First-principles data

r²SCAN+rVV10 gives SiH2S(013) (space group Amm2) a surface energy σ of 0.16 J m⁻². r2SCAN gives Cr4C3 (space group C2/m) a formation energy from the elements of 0.04 eV/atom. r2SCAN predicts that Lu(NH2)3(01-18) (space group R-3c) has an ionisation energy I at the semilocal level of 5.39 eV and a CBM depth below vacuum (semi-local functional) of 1.62 eV. r²SCAN+U gives Sr2Ca3V3O13 (space group P-3) a magnetization M of 0.00 μB per atom. r²SCAN+U predicts that MnV2O7(01-12) (space group R-3) has a H2O adsorption energy at a metal or metalloid cation site of -1.39 eV, a NH3 adsorption energy at a metal or metalloid cation site of -1.84 eV and a relative energy of adsorption ΔE_ad(H2O) − ΔE_ad(NH3) at a surface metal or metalloid ion of 0.45 eV. r2SCAN gives TlV4Se6S2 (space group Cm) an incompressibility of 27 GPa. r2SCAN gives the (012) surface of PtGa (space group Pnma) a surface energy σ of 1.28 J m⁻². r2SCAN predicts that the (20-1) surface of Ta3O6N (space group Cm) (remark: may be polar) has a surface energy σ of 1.36 J m⁻². r2SCAN predicts that W2AlC(10-10) (space group P6_3/mmc) has a surface energy σ of 1.86 J m⁻². r²SCAN+D4 predicts that LiB26N26 (space group P-3) has a G-modulus of 100 GPa and a modulus of elasticity of 246 GPa. r²SCAN+rVV10 gives Sn2GeN4 (space group Fd-3m) a G-modulus of 137 GPa and a modulus of elasticity of 337 GPa. r2SCAN gives BaSnO2 (space group C2/c) a calculated density of 6.23 g cm⁻³, an E_hull (compound itself excluded from the hull) of 146 meV/atom and an E_coh of 4.86 eV/atom. r2SCAN predicts that Zr3Co4Si4 (space group I4/mmm) has a magnetization M of 0.00 μB per atom. HSEsol predicts that sodium orthoniobate (space group P2/c) has a calculated energy band gap of 5.67 eV. r²SCAN+U gives ScV3O9 (space group P-1) a magnetization M of 0.00 μB per atom. r2SCAN gives Ir5Si4 (space group P-1) a formation energy from the elements of -0.56 eV/atom. r²SCAN+U gives tetragonal scheelite bismuth vanadate a formation energy from the elements of -2.04 eV/atom. r2SCAN gives LaCeO2 (space group P-4m2) a largest atom-resolved magnetic moment of 0.98 μB, a magnetic polarization J of 0.39 T, an absolute DOS spin polarization at E_F of 85 % and a magnetic energy difference ΔE = E_other − E_FM (lowest-energy other order) of 24.5 meV per magnetic atom. r²SCAN+rVV10 gives KCuHfTe3 (space group Cmcm) an average volume per atom of 28.6 A^3/atom. a learned potential (on structures that it relaxed and DFT didn't) gives Sc8C3O6 (space group P-31m) (ion: Cu, by: interstitial, directions: 1) a ML-potential diffusion barrier for interstitial copper along the most favourable path of 4.06 eV. r2SCAN predicts that ThWCoSi2 (space group Cccm) has a calculated density of 10.24 g cm⁻³, an E_hull (compound itself excluded from the hull) of 130 meV/atom, an E_coh of 6.08 eV/atom and a density of states at the Fermi level of 0.49 per eV per atom. RPBE gives Ta2WAu(001) (space group P4/nmm) (slab: large) a hydrogen adsorption energy calculated with the RPBE functional of 0.16 eV. r²SCAN+rVV10 gives Rb4SeS(101) (space group P4/mmm) an ionisation energy I at the semilocal level of 3.10 eV and a CBM depth below vacuum (semi-local functional) of 0.94 eV. r²SCAN+rVV10 gives copper(I) phosphate (space group P-3m1) an average volume per atom of 11.1 A^3/atom. HSE06 predicts that wurtzite manganese telluride (space group P6_3mc) has a formation energy from the elements of -0.74 eV/atom. In the lab, MnTe (hexagonal, P63/mmc) shows a formation enthalpy of -109.2 kJ/mol (298 K). PBEsol predicts that Y4SbTe4 (space group I4/m) has a G-modulus of 30 GPa and a modulus of elasticity of 74 GPa. r2SCAN predicts that LiCaGaAsS (space group R-3m) has a magnetization M of 0.00 μB per atom. r²SCAN+rVV10 gives LiCdZnTe3 (space group P-3m1) a formation energy from the elements of -0.48 eV/atom. HSE06+D3 predicts that MgHgCdZnTe4 (space group I-4) has a calculated minimum direct energy gap of 1.89 eV, a calculated E_g^SOC of 1.60 eV, a calculated density of 6.02 g cm⁻³ and an E_hull (compound itself excluded from the hull) of 24 meV/atom. r2SCAN gives Ti3AlGeSi4(112) (space group I4_1/amd) a surface energy σ of 1.73 J m⁻². r2SCAN predicts that Zr2PbN(0001) (space group P6_3/mmc) (remark: on the Zr side of (0001), next to Zr) has a r²SCAN co-adsorption energy of adjacent H2O fragments of -3.69 eV. r²SCAN+rVV10 predicts that silver molybdate (space group Cmcm) has an incompressibility of 65 GPa.